First-principles data

Ga2O3 (P63/mmc) by r²SCAN+D3(BJ)-ATM → energy difference ΔE with respect to the C2/m phase 79.95 meV per atom
aluminum orthoniobate (I4₁md, no. 109) by B3PW91 (remark: doubtful: it includes the strain energy of another functional's geometry) → energy difference ΔE with respect to the C2/m phase 79.50 meV per atom
GaNbO4 (Pnc2) by DFT-HSE06 (remark: doubtful: it includes the strain energy of another functional's geometry) → energy difference ΔE with respect to the C2/m phase 46.88 meV per atom
MoAs2 (Cmc21) by MS0 (remark: doubtful: it includes the strain energy of another functional's geometry) → energy difference ΔE with respect to the C2/m phase 41.45 meV per atom
SiSSe (Cmmm, no. 65) by rev-vdW-DF2 → energy difference ΔE with respect to the C2/m phase -2.09 meV per atom
In2S3 (R-3c) by DFT-HSE06 (remark: doubtful: it includes the strain energy of another functional's geometry) → energy difference ΔE with respect to the C2/m phase -7.12 meV per atom
dilithium peroxide (P6̄m2, no. 187) by WC → energy difference ΔE with respect to the C2/m phase -6.28 meV per atom
silver metaborate (I4̄2d, no. 122) by DFT (LDA) (remark: doubtful: it includes the strain energy of another functional's geometry) → energy difference ΔE with respect to the C2/m phase 25.18 meV per atom